- free-standing ZrO₂ slab (parent phase: polar orthorhombic Pca21, orientation: (001), cation layers: 6), Ps ∥ c, 1×2, 2 OH⁻ added on the face the polarization points toward and 2 H⁺ on the opposite face, 1 La for Zr with 1 F for O per 53 Å² cell, dopants in the first cation layer at the face the polarization points away from: r2SCAN+rVV10 (remark: not checked against measurements) mean change on doping in the bond vectors of cation layer 1 (counted from the polarization's positive face) 0.00 Å, mean change on doping in the bond vectors of cation layer 2 (counted from the polarization's positive face) 0.01 Å, mean change on doping in the bond vectors of cation layer 3 (counted from the polarization's positive face) 0.02 Å, mean change on doping in the bond vectors of cation layer 4 (counted from the polarization's positive face) 0.05 Å, mean change on doping in the bond vectors of cation layer 5 (counted from the polarization's positive face) 0.18 Å, mean change on doping in the bond vectors of cation layer 6 (counted from the polarization's positive face) 0.33 Å
- amorphous Ga-Zn oxide (Ga:Zn = 2:1), O atom (bonded to 2 Ga and 1 Zn; 2.34 Å from the defect) at an O vacancy (charge +2; the missing O was bonded to 3 Ga; nearest metals Ga at 2.1 Å, Ga at 2.1 Å, Ga at 2.6 Å, Ga at 2.8 Å and Zn at 2.9 Å): r²SCAN (remark: such values missed their lab check; a learned potential made the glass) quadrupole coupling C_Q of ¹⁷O 5.67 MHz, field-gradient asymmetry η 0.69
- SiHCl3 adsorbed on Si-terminated CoSi2(111) precovered with 6.3 CH2CHCH2 per nm², 1.12 nm² cell: rev-vdW-DF2 (remark: the surface itself rearranges; the search may have missed a lower arrangement of the layer) longest Cl-Si bond length within the adsorbate 2.05 Å, Si-H bond length within the adsorbate 1.47 Å
- MFM capacitor at 0 V (ferroelectric: tetragonal P4mm BaTiO₃ (001), both electrodes: Pt (001)), tFE = 17 cation layers, BaO-terminated, film strain εxx = εyy = -3%, FCC Pt strained to the FE lattice, sharp interfaces, single domain: LDA on r2SCAN+rVV10 geometries (remark: the same calculation in HSE06 missed its lab check) electron barrier (interface that the polarization points away from) 0.30 eV, electron barrier (interface that the polarization points toward) 0.55 eV, hole barrier (interface that the polarization points away from) 1.53 eV, hole barrier (interface that the polarization points toward) 1.28 eV
- gaseous CoI(CO), name: carbonyliodocobalt: binary-encounter-Bethe (BEB) theory on Hartree-Fock orbitals with an ωB97M-V threshold (remark: not checked against measurements; its ionization threshold is unsure) electron-impact ionization rate coefficient (Maxwellian electrons, kT = 2 eV) 7.8e-16 m³/s, electron-impact ionization rate coefficient (Maxwellian electrons, kT = 3 eV) 4.7e-15 m³/s, electron-impact ionization rate coefficient (Maxwellian electrons, kT = 5 eV) 2.3e-14 m³/s, electron-impact ionization rate coefficient (Maxwellian electrons, kT = 10 eV) 9.5e-14 m³/s
- TiN (space group Fm-3m), cleavage through a sheet of Al on Ti sites in the (100) plane, 2.79 Al per nm² or 1 per 4 primitive cells of the plane, neutral cell, cut between atomic planes 2.12 Å apart, with Ti and N outermost on both sides: r²SCAN rigid separation energy (at a rigid opening of 0.25 Å) 0.478 J/m², rigid separation energy (at a rigid opening of 0.38 Å) 0.885 J/m², rigid separation energy (at a rigid opening of 0.45 Å) 1.108 J/m², rigid separation energy (at a rigid opening of 0.65 Å) 1.704 J/m², rigid separation energy (at a rigid opening of 0.9 Å) 2.301 J/m², rigid separation energy (at a rigid opening of 1.4 Å) 2.981 J/m²
- In-Zn-O in the amorphous phase (In:Zn at. ratio 5:1), H atom (of a hydroxyl; nearest O at 0.968 and 2.17 Å; its O has Zn at 2.01 Å (which has 4 O), In at 2.17 Å (5 O)) at interstitial H (charge +1; as a hydroxyl; nearest metals Zn at 2.4 Å, In at 2.7 Å, In at 2.8 Å, In at 3.0 Å and In at 3.5 Å): LAK on r2SCAN geometries (remark: such values missed their lab check, which had only other elements; a learned potential made the glass) quadrupole coupling C_Q of ²H 0.296 MHz, field-gradient asymmetry η 0.02
- InGaZnO4 (space group P2/m), Hf on In's site next to a vacancy of Ga, with its cations ordered, on the In site with 6 O neighbours at a mean 2.19 Å, net spin 0 μB at charge +2 and 1 μB at charge +1, in a metastable form at charge +2 and +1: HISS (remark: the same atoms are lower as another defect; the spin is unsure; may be a broken-symmetry spin state; an unsure charge correction; such values missed their lab check) relaxation energy (charge +2, from the geometry of charge +1) 1.20 eV, Huang Rhys factor (charge +2, from the geometry of charge +1) 44, effective phonon energy (charge +2, along the +2/+1 configuration coordinate) 23 meV, relaxation energy (charge +1, from the geometry of charge +2) 1.47 eV, Huang Rhys factor (charge +1, from the geometry of charge +2) 44, effective phonon energy (charge +1, along the +2/+1 configuration coordinate) 30 meV